| formula | method | remark | energy of the substitutional Cl above the most stable state of Cl there [eV] | energy of the pair of substitutional Cl and a vacancy on Rh sites above the most stable state of Cl there [eV] |
|---|---|---|---|---|
| Cl diffusion along the Σ5 (001) twist grain boundary in fcc Rh | r2SCAN | this method missed its lab check | 0.00 | 0.19 |